According to r²SCAN, ScZr2Ti2 (P4/mbm) has a CIE L* of 82, a CIELAB a* of 1, a CIELAB b* of 1 and a chroma in the CIE L*a*b* colour space of 1.
At the r²SCAN level, Ir2NbSi (Cmcm) shows a CIE L* of 80, a CIELAB a* of 1, a CIELAB b* of 2 and a chroma in the CIE L*a*b* colour space of 2.
At the r²SCAN level, Y2Ga8Al (P4/mmm) shows a CIE L* of 89, a CIELAB a* of -1, a CIELAB b* of 2 and a chroma in the CIE L*a*b* colour space of 2.
According to r²SCAN, HfZrNi2 (Amm2) has a CIE L* of 78, a CIELAB a* of -1, a CIELAB b* of 4 and a chroma in the CIE L*a*b* colour space of 4.
At the r²SCAN level, La6ScMg5 (Cmmm) shows a CIE L* of 81, a CIELAB a* of 4, a CIELAB b* of 0.00 and a chroma in the CIE L*a*b* colour space of 4.
According to r²SCAN, LaYMg (Cmcm) has a CIE L* of 83, a CIELAB a* of 1, a CIELAB b* of -1 and a chroma in the CIE L*a*b* colour space of 1.
At the r²SCAN level, Cu5As (Cmmm) shows a CIE L* of 79, a CIELAB a* of 2, a CIELAB b* of 3 and a chroma in the CIE L*a*b* colour space of 3.
At the r2SCAN+rVV10 level, La4Bi3N2 (C2/m) shows a CIE L* of 64, a CIELAB a* of -2, a CIELAB b* of -1 and a chroma in the CIE L*a*b* colour space of 2.